Simulation summary

Formula	Symmetry	Case	Method	Remark	Surface energy [J/m2]
MnSr2O3F (100)	P4/nmm, #129	5.7 Å thick layer	HSE12s	not the ground state; doubtful: it includes the strain energy of another functional's geometry	0.96
AuPt5V4 (110)	P4/mmm, #123	5.7 Å thick layer	hybrid DFT (HSE06)	doubtful: it includes the strain energy of another functional's geometry	2.50
Mo5W4 (110)	I4/mmm, #139	13.3 Å thick layer	vdW-DF-C09	doubtful: it includes the strain energy of another functional's geometry	3.60
Ga3Rh2Ru (101)	P4/mmm, #123	8.5 Å thick layer	PET-MAD-S 1.6 (machine-learned potential)	-	2.17
ordered GaP0.2As0.4Sb0.4 (100)	I-4m2, #119	8.2 Å thick layer	r2SCAN+SOC	doubtful: it includes the strain energy of another functional's geometry	0.62
Ni4PtCo2 (100)	Imm2, #44	3.8 Å thick layer	MACE-MPA-0 (machine-learned potential)	-	2.28
ordered In0.75Ga0.25P0.25Sb0.75 (010)	Cm, #8	8.8 Å thick layer	DFT-PBEsol	-	0.47
BiAuCa2 (110)	Fm-3m, #225	5.3 Å thick layer	LAK	doubtful: it includes the strain energy of another functional's geometry	0.45
MgRuRhSi	F-43m	(110) surface, 8.4 Å film	hybrid DFT (HSE06)	doubtful: it includes the strain energy of another functional's geometry	2.01
Co2YGe2 (100)	P4/nmm, #129	6.0 Å thick layer	MACE-MPA-0 (machine-learned potential)	-	1.46
ZnRhHfSc (110)	P4mm, #99	4.6 Å thick layer	DFT-PBEsol	-	1.63
AlZnMg3 (110)	C2/m, #12	16.7 Å thick layer	HISS	doubtful: it includes the strain energy of another functional's geometry	0.69